Computed values

CHGNet 0.3.0 (machine-learned potential) gives perovskite-type Rh3CeB a bulk elastic modulus of 205 GPa. PET-OMat-S (machine-learned potential) gives orthorhombic BiGa2MnO8 (Cmmm, No. 65) a mean atomic volume of 11.3 A^3/atom. DFT-HSE06 gives orthorhombic magnesium orthosilicate (Cmc2_1, No. 36) a computed bandgap energy of 6.78 eV. Experimentally, Mg2SiO4 (forsterite, Pnma) has a band gap of 8.7 eV (300 K, normal-incidence specular reflectance). DFT-r2SCAN predicts that MnIrCoAl (P4/nmm) (+1.6% uniaxial strain along [001]) has a density of electronic states g(E) within roughly 0.2 eV on either side of the Fermi level of 0.582 states/eV per atom, a spin polarization P close to the Fermi level of 22.32 %, a maximum atom-resolved spin moment of 3.561 μ_B, an orbital magnetic moment of the most magnetic element of 0.036 μ_B, a ΔE vs. the undeformed cell of 1.566 meV/atom and a uniaxial stress (+ tensile, − compressive) of 2.521 GPa. DFT-r2SCAN gives hexagonal calcium selenide (P6_3/mmc, No. 194) an elastic stiffness coefficient c33 of 120.3 GPa, an elastic stiffness coefficient c44 of 33.72 GPa, a ν_VRH of 0.232, a longitudinal sound velocity v_l (polycrystalline) of 5.093 km/s, a S-wave velocity of the polycrystalline material of 3.010 km/s and a Debye temperature from elastic constants of 332.7 K. DFT-HSE06 gives cubic Mo5Ti3 (Im-3m, No. 229) (in the unit cell of V3Mo5) a density of electronic states g(E) within roughly 0.2 eV on either side of the Fermi level of 0.985 states/eV per atom. vdW-DF-cx predicts that hexagonal Al2Cu3La (P6/mmm, No. 191) has a mean atomic volume of 16.7 A^3/atom. r2SCAN+SOC predicts that tetragonal ZnAu3Y4 (P4/mmm, No. 123) has a mean atomic volume of 22.8 A^3/atom.